Calculated properties

compound	system	method	remark	⁶⁷Zn NMR quadrupolar coupling parameter C_Q [MHz]	asymmetry parameter η of the electric field gradient tensor
amorphous InGaZnO<sub>4</sub> (a-InGaZnO<sub>4</sub>)	Zn atom (bonded to 4 O and 1 H; to 5 O without the defect; 1.83 Å from the defect) at an O vacancy holding two H (charge +2; as one H on metal and a hydroxyl; the missing O was bonded to 1 In, 1 Ga and 1 Zn; nearest metals Zn at 1.9 Å, Ga at 2.0 Å, In at 2.5 Å, Ga at 2.7 Å and Ga at 3.1 Å)	r2SCAN	such values missed their lab check; a learned potential made the glass	-21.9	0.46